SiSn (No. 53), (100) face, 6.3 Å film, hydrogen-capped by HSE06 (remark: doubtful: it includes the strain energy of another functional's geometry) => surface energy relative to the bulk and H2 molecules 0.155 J/m²
Ge2Si (No. 5), (001) face, 12.1 Å film, hydrogen-capped by PET-OMat-S (machine-learned potential) => surface energy relative to the bulk and H2 molecules 0.270 J/m²
hexagonal diamond Si (P63/mmc), (10-11) surface, 10.3 Å film, hydrogen-capped by PET-MAD-S 1.6 (machine-learned potential) => surface energy relative to the bulk and H2 molecules 0.387 J/m²
α-tin (No. 227), (311) face, 7.9 Å film, hydrogen-capped by SCAN+rVV10 => surface energy relative to the bulk and H2 molecules 0.731 J/m²
tin germanide (SnGe2) (No. 74), (001) face, 12.0 Å film, hydrogen-capped by r²SCAN => surface energy relative to the bulk and H2 molecules 0.636 J/m²
Ge2Si5 (C2/m), (100) surface, 15.7 Å film, hydrogen-capped by SevenNet-l3i5 (machine-learned potential) => surface energy relative to the bulk and H2 molecules 0.445 J/m²
Sn2GeSi (No. 6), (010) face, 14.8 Å film, hydrogen-capped by PET-OMAD-S (machine-learned potential) => surface energy relative to the bulk and H2 molecules 0.277 J/m²
tin germanide (SnGe) (No. 4), (001) face, 15.1 Å film, hydrogen-capped by r2SCAN+D3(BJ)-ATM => surface energy relative to the bulk and H2 molecules 0.747 J/m²